formula, space group, theory, result
MoSeTe, No. 187, optB88-vdW, lowest optical phonon at the zone centre (negative if imaginary) 20.85 cm⁻¹
AlGaP2S8, No. 5, DFT (PBEsol), lowest optical phonon at the zone centre (negative if imaginary) 56.71 cm⁻¹
Pt2BeSi, No. 225, DFT (PBEsol), lowest optical phonon at the zone centre (negative if imaginary) 89.70 cm⁻¹
lutetium oxychloride (LuOCl), No. 129, DFT-LDA, lowest optical phonon at the zone centre (negative if imaginary) 93.28 cm⁻¹; mean electronic relative permittivity 4.683; long-wavelength refractive index (mean over directions) 2.164; birefringence (extraordinary less ordinary index) -0.057